{"compound": "AlGaCdSeS2Te", "space_group": "P1", "system": "at the lattice parameters of MgGaAlSeS2Te", "method": "r²SCAN", "remark": "without LO-TO splitting", "highest-frequency Γ mode without LO–TO splitting [1/cm]": 439}